Calculated properties

We ran ωB97X-D3(BJ) on the gas-phase oxidative addition Ru(chd)(CO)2 + PH3 → RuH(PH2)(chd)(CO)2 (chd: 1,3-cyclohexadiene) (remark: a species has a lower, rearranged form; the path may end in a higher isomer of the product) and found that its Hirshfeld charge of the ruthenium atom in the product is 0.28 e. When the gas-phase oxidative addition Ru(cod)(CO)2 + H2O → RuH(cod)(OH)(CO)2 (cod: 1,5-cyclooctadiene) is calculated with ωB97X-D3(BJ), the Hirshfeld charge of the ruthenium atom in the product is 0.32 e. When the homogeneous gas reaction in which Ru(CH<sub>2</sub>CHCH<sub>2</sub>)<sub>2</sub> oxidatively adds CH<sub>3</sub>CH<sub>2</sub>I to afford Ru(CH<sub>2</sub>CHCH<sub>2</sub>)<sub>2</sub>(C<sub>2</sub>H<sub>5</sub>)I is calculated with ωB97X-D3(BJ) (remark: the path may end in a higher isomer of the product), the Hirshfeld charge of the ruthenium atom in the product is 0.40 e.